crystal	space group	theory	remark	V/N [Å³ per atom]
CuAsSe4	C2/c	PET-OMAD-S (machine-learned potential)	doubtful: it relaxed to a cell whose proportions differ from the given one's by over 8%	23.6
AlIn4PAs4	Cm	SevenNet-l3i5+D3(BJ) (machine-learned potential)	-	26.7